DFT results

| formula | symmetry | system | functional | remark | result |
|---|---|---|---|---|---|
| the gas-phase dissociative electron attachment e⁻ + RhO(OH) → Rh(OH)⁻ + O | - | - | B2GP-PLYP-D3(BJ)//ωB97X-D3(BJ) | not checked against measurements; a ground state's spin is unsure | thermochemical threshold Eth(0 K) 3.41 eV |
| Si₂W | #139 | lanthanum diffusion via vacancies, at a Si lattice site with a paired Si vacancy, rich limits bounded by the pure elements or by spontaneously forming vacancies, no competing compounds included | RPBE on r2SCAN geometries | the same calculation in r2SCAN missed its lab check; may not be converged with the cell's size; an upper bound; diffusion in real samples may be far faster | activation energy of diffusion with equilibrium vacancies, W-rich 0.91 eV; activation energy of diffusion with equilibrium vacancies, Si-rich 1.36 eV |